Computed values

r²SCAN-D4//ωB97X-D3(BJ) predicts that cleavage of the Sn(OH)2–O bond in gas-phase SnO(OH)2 (remark: not checked against measurements) has a bond dissociation energy at 0 K of 2.53 eV.